Computed values

- calcium bismuth antimonide CaBi2Sb (space group P4/mmm, #123): r2SCAN+rVV10 states at Fermi level with spin-orbit coupling 0.44 per eV per atom